DFT results

According to DFT-LDA, 9R-barium metagermanate (R-3m) has a volume of 12.7 Å³/atom.

At the r2SCAN meta-GGA level, Si substituting for Al in Ti2AgAl3 (R-3m) (1 in 12) (remark: doubtful) shows a net spin moment of the cell of 6.001 μB.

According to SCAN+rVV10, MgZnGe₂P₄ (I-4) has a mean electron mass of 0.23 m_e.

According to GGA-PBEsol, hafnium at the tantalum position in wolframite-type scandium orthotantalate (doped with 25% hafnium) has a net spin moment of the cell of 0.996 μB and a largest spin moment on one atom of 0.120 μB.

At the PET-MAD-S 1.6 (machine-learned potential) level, Ra₂LuMoO₆ (1 1 0) (Fm-3m) (8.9 Å slab) shows a surface energy of 1.27 J/m2.

At the r2SCAN meta-GGA level, bromine at the selenium position (site 4 of 4) in MgCd₂SSe₂ (Cm) (1 of 12 replaced) (remark: doubtful) shows a substitution energy of 1.11 eV.

According to SCAN+rVV10, a sheet of Mn₂GeI₆ (P-31m) (2-layer slab) (remark: not the ground state) has an ionization energy of 6.00 eV.

At the r2SCAN meta-GGA level, germanium at the gallium position in Hf₄AuGaN₂ (P-6m2) (1 of 4 replaced) shows a lattice constant a of 3.232 Å, a lattice constant c of 13.78 Å, a mean distance from the doped site to its 12 nearest neighbours of 3.043 Å and a change in volume per atom of -0.279 %.

At the HSE06 hybrid DFT level, Hf₅Se₄ (I4/m) shows a computed band gap of 0.00 eV.

At the GGA-PBEsol level, platinum at the silicon position in D03 triiron silicide (1 of 8 replaced) shows a density of states within about 0.4 eV of the Fermi level of 0.978 states/eV per atom, a spin polarisation near the Fermi level of 4.52 %, a net spin moment of the cell of 41.42 μB and a largest spin moment on one atom of 2.524 μB.

At the PET-MAD-S 1.6 (machine-learned potential) level, a neutral calcium monovacancy (13-fold site) in Ca₆ZnAl (C2/m) (32-atom cell, μi = μi(pure element)) shows a defect formation energy of 1.66 eV.

At the SOGGA level, UFeSi (0 1 0) (Pnma) (3.8 Å slab) shows a computed band gap of 0.00 eV.